DFT results

MgSn2O3 (Pnma, orthorhombic) | r2SCAN+U, scaled to measurement | r²SCAN+U emission energy E_em of Mn²⁺ 1.81 eV
SrLa5Se8 (I-4, tetragonal) | r2SCAN+rVV10 | compression modulus 66 GPa
Lu2RhAl4Si2 (I4/mmm, tetragonal) | r2SCAN | volume 18 Å³/atom
La3InTe6 (Cmc21, orthorhombic) | r2SCAN | shear modulus μ 17 GPa | modulus of elasticity in tension 44 GPa
olivine-type LiScGeO4 | r2SCAN+rVV10 | net magnetic moment μ 0.0 μB per atom
Ag3BiTe4 (C2/m) | r2SCANh | net magnetic moment μ 0.0 μB per atom
brunogeierite (iron orthogermanate) | r2SCAN+U | net magnetic moment μ 0.0 μB per atom
Ba2Ni2Si (R-3m, rhombohedral), (0001) slab, sites: 1 | RPA, on RPBE's structures | H adsorption energy (RPA) -0.68 eV